amorphous SiO₂ surface at a coverage of 4.1 OH per nm², I atom (in H2ISi; bonded to Si; accepting an H bond from O) of the adsorbed product of the step O-H* + SiH2I2 → O-SiH2I* + HI, surface coverage 0.69 nm⁻²
functional: PBEsol ΔSCF on r²SCAN+rVV10 geometries
remark: not checked against measurements; one small patch, and a learned potential made the glass; the surface is metastable, as it has a lower form; the product may have lower forms
I 3d5/2 binding energy shift relative to I bonded to Si in gas-phase SiH₂I₂: -0.33 eV

bare TiN(100) surface, I atom (bonded to Ti of the surface; one of 2 alike) of intact adsorbed SiH2I2, surface coverage 0.86 nm⁻²
functional: PBEsol ΔSCF on r²SCAN+rVV10 geometries
remark: not checked against measurements; partly dissociated, with a bond stretched by over 18%
I 3d5/2 BE shift (after adding the work function of the surface without adsorbates, reference: I attached to Si in SiH₂I₂ vapor): -4.37 eV

amorphous Al2O3 with 7.2 OH per nm², I atom (bonded to Si; accepting an H bond from O; one of 3 alike) of intact adsorbed SiI4, coverage 0.90 per nm²
functional: r²SCAN ΔSCF on r²SCAN+rVV10 geometries
remark: not checked against measurements; one small patch, and a learned potential made the glass; the surface is metastable, as it has a lower form; at best metastable, as a reacted form is lower
I 3d5/2 binding energy shift relative to I bonded to Si in gas-phase SiI₄: -2.10 eV
initial-state part of BE(I 3d5/2) − BE(3d5/2 of Si-bonded I in SiI₄ gas): -1.22 eV
screening term in ΔEB(I 3d5/2) relative to Si-bound I in SiI₄(g): -0.88 eV

unpassivated silicon (100) in the p(2×2) tilted-dimer structure, I atom (bonded to Si of the surface) of reacted TiI4 (split into I3Ti (on Si) and I (on Si)), surface coverage 0.85 nm⁻²
functional: PBEsol ΔSCF on r²SCAN+rVV10 geometries
remark: not checked against measurements; other products may be lower
core-level I 3d5/2 binding-energy shift (relative to I bonded to Ti in gaseous titanium tetraiodide): -1.80 eV

bare Ru(0001), I atom (bonded to H, and to Ru of the surface) of intact adsorbed HI, coverage 0.99 per nm²
functional: RPBE ΔSCF on r²SCAN+rVV10 geometries
remark: not checked against measurements; at best metastable, as a reacted form is lower
I 3d5/2 BE shift (after adding the work function of the surface without adsorbates, reference: I attached to H in HI vapor): -2.02 eV

bare Mo(110), I atom (bonded to C, and to 3 Mo of the surface) of intact adsorbed EtI, coverage 0.89 per nm²
functional: PBEsol ΔSCF on r²SCAN+rVV10 geometries
remark: not checked against measurements; at best metastable, as a reacted form is lower
core-level I 3d5/2 binding-energy shift (relative to I bonded to C in gaseous EtI, after adding the adsorbate-free surface's work function): -1.05 eV

clean (111) surface of iridium, I atom (in HfI3; bonded to Hf, and to Ir of the surface; one of 3 alike) of reacted HfI4 (split into HfI3 (on Ir) and I (on Ir)), surface coverage 0.98 nm⁻²
functional: PBEsol ΔSCF on r²SCAN+rVV10 geometries
remark: not checked against measurements; other products may be lower
I 3d5/2 BE shift (after adding the work function of the surface without adsorbates, reference: I attached to Hf in HfI₄ vapor): -1.22 eV

clean (111) surface of copper, I atom (bonded to Zr, and to Cu of the surface; one of 2 alike) of intact adsorbed ZrI4, surface coverage 1.14 nm⁻²
functional: PBEsol ΔSCF on r²SCAN+rVV10 geometries
remark: not checked against measurements
I 3d5/2 BE shift (after adding the work function of the surface without adsorbates, reference: I attached to Zr in ZrI₄ vapor): -1.67 eV